CCH2CH2CCCHCHC/Ir(111) adsorption system by RPBE//rev-vdW-DF2 (remark: the same calculation in rev-vdW-DF2 missed its lab check) -> E_f (vs. CH4(g), H2(g)) 9.45 eV
gaseous Al(CH3CH(CH3)O)(CH3)2, 10 Pa in 100 Pa of N2 by unimolecular rate theory on PBE0-D3(BJ) (remark: the same calculation in ωB97M-V missed its lab check on main-group rates) -> log₁₀ of the overall single-step unimolecular decomposition rate (s⁻¹) at 100 °C -7.6, log₁₀ of the overall single-step unimolecular decomposition rate (s⁻¹) at 200 °C -2.0, log₁₀ of the overall single-step unimolecular decomposition rate (s⁻¹) at 300 °C 0.8, log₁₀ of the overall single-step unimolecular decomposition rate (s⁻¹) at 400 °C 2.7, temperature for a total one-step unimolecular decomposition rate of 0.01 s⁻¹ 200 °C